Computed values

[MS1] Sr6N2OF3 (C2/m, #12): theoretical band gap Eg = 0.00 eV